First-principles data

compound	space group	case	functional	remark	max. atomic spin moment m_s [μ_B]
CaLaPTe	R3m	neutral La vacancy, simulation box of 28 atoms	GGA-PBEsol	doubtful: differences from other cells or methods may come from unequal k-meshes, smearings or other settings	0.070
(100) Rb₂RuCl₄Br₂ surface	I4/mmm	film 14.2 angstroms in thickness	r²SCAN	-	1.466